Calculated properties

According to B3LYP-D4/C-PCM with 12 explicit outer waters, [InF5(H2O)]²⁻(aq) (six-coordinate octahedral, total spin 0) has an In–F bond length (avg.) of 2.110 Å, an average In–OH₂ bond length of 2.221 Å, a nHB donated to outer-shell waters of 2 and a no. of H-bonds accepted from outer H₂O of 9.